Formula; Space group; Case; Theory; Remark; Maximum atom-resolved spin moment [Bohr magnetons]
FeTeO₃F(001) surface; P2₁/c, no. 14; 6.2 Å thin film; r²SCAN; not the ground state; 3.848